Computed values

At the r²SCAN+U level, the iron molybdenum oxide Fe2MoO6 [#36] shows a gain of the lowest order found, collinear or not, over the try's own of 11.1 meV per magnetic atom, a gain of a non-collinear order with the crystal held of 9.0 meV per magnetic atom, an angle between the nearest spins that lie on no one line of 103 °, a gain of a non-collinear order over the lowest collinear one of 11.1 meV per magnetic atom, a gain of a non-coplanar order over the lowest flat or collinear one of 0.0 meV per magnetic atom and a lead of the lowest order, collinear or not, over parallel spins of 189 meV per magnetic atom. At the r²SCAN+U level, LiMnOsTcO6 [#5] shows a gain of the lowest order found, collinear or not, over the try's own of 0.0 meV per magnetic atom, a gain of a non-collinear order with the crystal held of 0.0 meV per magnetic atom, a gain of a non-collinear order over the lowest collinear one of 0.0 meV per magnetic atom, a gain of a non-coplanar order over the lowest flat or collinear one of 0.0 meV per magnetic atom, a lead of the lowest order, collinear or not, over parallel spins of 0.0 meV per magnetic atom and a magnetisation with spins free to turn of 0.56 T. At the r²SCAN level, Ba4ScCrRu2O12 [P4/mmm] shows a gain of the lowest order found, collinear or not, over the try's own of 0.0 meV per magnetic atom, a gain of a non-collinear order with the crystal held of 0.0 meV per magnetic atom, a gain of a non-collinear order over the lowest collinear one of 0.0 meV per magnetic atom, a gain of a non-coplanar order over the lowest flat or collinear one of 0.0 meV per magnetic atom, a lead of the lowest order, collinear or not, over parallel spins of 174 meV per magnetic atom and a magnetisation with spins free to turn of 0.13 T. At the r²SCAN+U level, mullite-type Bi2Fe4O9 shows a gain of the lowest order found, collinear or not, over the try's own of 5.5 meV per magnetic atom, a gain of a non-collinear order with the crystal held of 6.4 meV per magnetic atom, a gain of a non-collinear order over the lowest collinear one of 5.5 meV per magnetic atom, a gain of a non-coplanar order over the lowest flat or collinear one of 0.0 meV per magnetic atom, a magnetisation with spins free to turn of 0.00 T and a net moment per magnetic atom with spins free to turn of 0.00 μB.